DFT results

Crystal & Symmetry & Case & Method & Remark & Midgap formation energy [eV] \\
\hline
MgZn3Se4 & I-42m & interstitial Se, in the growth that favours it most & r2SCAN with HSE06 band edges & - & 1.88 \\
ordered Ba$_{0.5}$Ca$_{0.5}$Ga$_{2}$O$_{4}$ & Imm2 & Ca$_{\mathrm{Ba}}$ defect, in the growth limit that most favours this defect & r2SCAN with HSE06 band edges & - & 0.77 \\
Li5TlO4 & P42/nmc & Dy on Tl's site, in the growth that favours it most & r2SCAN with HSE06 band edges & - & 0.52 \\
olivine-type Mg$_{2}$GeS$_{4}$ & - & Ge$_{\mathrm{i}}$ defect, in the growth limit that most favours this defect & r2SCAN with HSE06 band edges & further charges may be stable & 2.53 \\